Calculated properties

reconstructed F-terminated a-SiO2 surface, one impact of a neutral 5 eV F atom, 0 K slab, normal-incidence trajectory whose line lies 0.56 Å from F 1.4 Å under the top and 0.92 Å from Si 2.3 Å under the top
functional: r2SCAN molecular dynamics
remark: one trajectory, not a mean; a learned potential made the glass
largest kinetic energy acquired by a recoiling F atom of the target: 3.51 eV